Calculated properties

## hydroxylated monoclinic HfO2(-111), with 2.3 terminal OH and 2.3 bridging OH per nm², reaction [C6H6N]* + HfCl4 → Cl* + [C6H6N]HfCl3 at a full inhibitor layer of aniline (bound by aniline + OH* → C6H6N* + H2O; 4.6 per nm²), less one molecule per cell,, 1.31 nm² cell, gas at 10 Pa
transition-state theory on optB88-vdW//r2SCAN+rVV10 results
remark: not checked against measurements; with estimated vibrations
EA (Arrhenius) for volatile product desorption at 250 °C: 0.96 eV
log10[k_des(product) (s⁻¹)] at 250 °C: 10.7

## amorphous SiO2 with 4.1×10¹⁴ OH/cm², reaction [C6H5O]* + MoCl5 → Cl* + [C6H5O]MoCl4 at a full inhibitor layer of phenol (bound by phenol + OH* → C6H5O* + H2O; 4.1 per nm²), less one molecule per cell,, A = 1.45 nm², P = 10 Pa
transition-state theory on HSE06-D3(BJ)//r2SCAN+rVV10 results
remark: not checked against measurements; one patch of a glass that a learned potential made; the slab has a lower form; with estimated vibrations
EA (Arrhenius) for volatile product desorption at 400 °C: 1.03 eV
log10[k_des(product) (s⁻¹)] at 400 °C: 11.9

## β-Si3N4(0001) with 6.0 OH and 6.0 NH per nm², carrying the product of O-H* + Mo(C6H6)2 → O-Mo(C6H6)(C6H6·H)*, reaction Mo(C6H6)(C6H6·H)* + H2 → Mo(C6H6·H)(H2)* + C6H6 (with the co-reactant's H-H bond parted), A = 1.50 nm², P = 10 Pa
transition-state theory on rev-vdW-DF2//r2SCAN+rVV10 results
remark: not checked against measurements; the slab has a lower form
EA (Arrhenius) for volatile product desorption at 250 °C: 0.20 eV
log10[k_des(product) (s⁻¹)] at 250 °C: 12.8